First-principles data

compound, system, functional, shortest distance from the molecule's C to the surface's W [Å], shortest distance from the molecule's Mo to the surface's W [Å], height of the precursor's Mo above the undisturbed layer's top heavy atom [Å], net Bader charge of the adsorbed molecule [e]
"W (110), bare", "bis(cyclopentadienyl)dihydridomolybdenum adsorbed on a full inhibitor layer of (dimethylamino)trimethylsilane (bound by SiMe3(NMe2) → SiC5H14N* + ½ H2; 2.0 per nm²), less one molecule per cell,, lateral cell area: 1.48 nm²", r2SCAN+rVV10, 2.09, 2.57, -2.7, -1.85